Calculated properties

Within DFT-PBEsol, pyrochlore Sm2Ti2O7 (remark: 4f moments left out) is found to have a magnetic moment per atom of 0.00 μ_B/atom.

YSc17Ir6O36 (space group P1, No. 1) was studied in r2SCANh, where its magnetic moment per atom equals 0.00 μ_B/atom.

Ca7CdTi8Te8O48 (space group P312, No. 149) was studied in r2SCANh, where its magnetic moment per atom equals 0.00 μ_B/atom.

Within DFT-r2SCAN, RaIr2O6 (space group P-31m) is found to have a magnetic moment per atom of 0.00 μ_B/atom.

Within DFT-r2SCAN, Sc4CuS2 (space group P63/mmc) (remark: the magnetic order is undecided) is found to have a magnetic moment per atom of 0.00 μ_B/atom.

RbMn4O8 (space group C2/m) was studied in DFT-r2SCAN, where its magnetic moment per atom equals 0.00 μ_B/atom.

La2CuAl7 (space group I4/mmm, No. 139) was studied in DFT-r2SCAN, where its magnetic moment per atom equals 0.00 μ_B/atom.

monoclinic Gd2W3O12 was studied in DFT-r2SCAN (remark: the magnetic order is undecided), where its magnetic moment per atom equals 0.82 μ_B/atom.

Within DFT-PBEsol, Nb2AlB6 (space group P6/mmm, No. 191) is found to have a magnetic moment per atom of 0.00 μ_B/atom.

NaErP2S6 (space group P-1, No. 2) was studied in r2SCAN+rVV10 (remark: 4f moments left out), where its magnetic moment per atom equals 0.00 μ_B/atom.

EuZnIn3 (space group I4mm, No. 107) was studied in r2SCAN+rVV10 (remark: the magnetic order is undecided), where its magnetic moment per atom equals 0.00 μ_B/atom.

Within DFT-r2SCAN, La3NiSi3 (space group Imm2, No. 44) (remark: the magnetic order is undecided) is found to have a magnetic moment per atom of 0.08 μ_B/atom.

Within r2SCAN+U, Sc7Cr8RhTe8O48 (space group P-1) is found to have a magnetic moment per atom of 0.00 μ_B/atom.

Cr (space group Pm-3n, No. 223) was studied in OFR2, where its magnetic moment per atom equals 0.00 μ_B/atom.

GaAlTeO6 (space group P42nm, No. 102) was studied in r2SCAN+rVV10, where its magnetic moment per atom equals 0.00 μ_B/atom.

Within DFT-r2SCAN, Sr3Cu2O5 (space group Immm) is found to have a magnetic moment per atom of 0.00 μ_B/atom.

Na3Ba9Rh2 (space group P-3m1, No. 164) was studied in DFT-r2SCAN, where its magnetic moment per atom equals 0.00 μ_B/atom.

Within DFT-r2SCAN, PbBi8Si7O28 (space group Cm, No. 8) is found to have a magnetic moment per atom of 0.00 μ_B/atom.

CaGe2 (space group P63mc, No. 186) was studied in DFT-r2SCAN, where its magnetic moment per atom equals 0.00 μ_B/atom.

Within DFT (LDA), Hf3BN2 (space group Immm) is found to have a magnetic moment per atom of 0.00 μ_B/atom.

ZrCoZn (space group Imma) was studied in DFT-r2SCAN, where its magnetic moment per atom equals 0.29 μ_B/atom.

Within optB86b-vdW, Ga2SiTe (space group I-42d, No. 122) is found to have a magnetic moment per atom of 0.00 μ_B/atom.

Within DFT-r2SCAN, CrAl6 (space group Cmcm) is found to have a magnetic moment per atom of 0.00 μ_B/atom.

Within DFT-r2SCAN, cubic PbHfO3 is found to have a magnetic moment per atom of 0.00 μ_B/atom.

FeGa2Se4 (space group I-4, No. 82) was studied in DFT-r2SCAN, where its magnetic moment per atom equals 0.00 μ_B/atom.

Within rev-vdW-DF2, NbTe3 (space group P21/m, No. 11) is found to have a magnetic moment per atom of 0.00 μ_B/atom.

Within DFT-r2SCAN, Ru2B (space group P-3m1) is found to have a magnetic moment per atom of 0.00 μ_B/atom.

Within r2SCAN+rVV10, HfBi (space group P4/nmm) is found to have a magnetic moment per atom of 0.00 μ_B/atom.

1T-PdTe2 was studied in optB86b-vdW, where its magnetic moment per atom equals 0.00 μ_B/atom.

Within r2SCAN+rVV10, NaTaO3 (space group C2/m, No. 12) is found to have a magnetic moment per atom of 0.00 μ_B/atom.

SrSnS3 (space group Pnma) was studied in HSE06+D3, where its magnetic moment per atom equals 0.00 μ_B/atom.

Within DFT-r2SCAN, Ta5Mn3 (space group P4/mmm, No. 123) is found to have a magnetic moment per atom of 0.00 μ_B/atom.